DFT results

Formula	Space group	Theory	Magnetization M [Bohr magnetons per atom]
SrZnO2	I-42d	HSE06	0.0
PdK₂Te	Cmcm, #63	r2SCAN+rVV10	0.0
TlSbSe₂	R3̄m, #166	r2SCAN+rVV10	0.0
CaGa2SbH2	P1	r2SCAN	0.0
RhPtGa2	P21	r2SCAN	0.0
Mg3CdO4	Cmmm	HSE06	0.0
La2MgTl	Fm-3m	PBEsol	0.0
Pt₂RaO₄	Pnma, #62	r2SCAN	0.0
BeThLaSi₃	Imm2, #44	r2SCAN+rVV10	0.0
NiIrH6	P-1	r2SCAN	0.0
TlCuSi₂P₄	I4̄, #82	HSE06	0.0
AuAgTe₂	P3̄m1, #164	r2SCAN+rVV10	0.0